First-principles data

Lu3PO3 in C2/m | DFT (r2SCAN) | electron occupation of the 2p subshell per oxygen atom: 4.9 | mean energy of the filled oxygen 2p states measured from the valence band edge: -5.19 eV